formula; symmetry; case; theory; result
Pt4Te5S3; -; ultrathin sheet; GGA-PBE; "⟨dNN⟩ 2.525 Å; vertical distance between the top and bottom atoms 3.069 Å; length of lattice vector a 7.670 Å; lattice parameter b 13.24 Å; average bond length from Te to its 3 closest atoms 2.684 Å; average bond length from S to its 3 closest atoms 2.444 Å"
monoclinic PdNiSi2; #11; (110) facet, film thickness 8.6 Å; GGA-PBEsol; "⟨dNN⟩ 2.264 Å; slab thickness d between the centres of the outermost atoms 7.581 Å; minimum interatomic distance 2.172 Å"
monoclinic TaWGe2Si2; #12; (100) facet, film thickness 4.1 Å; GGA-PBE; "⟨dNN⟩ 2.563 Å; slab thickness d between the centres of the outermost atoms 3.117 Å; minimum interatomic distance 2.527 Å"
tetragonal In2GaSb3; #119; (100) facet, film thickness 9.2 Å; GGA-PBE; "⟨dNN⟩ 2.781 Å; slab thickness d between the centres of the outermost atoms 7.579 Å; minimum interatomic distance 2.682 Å"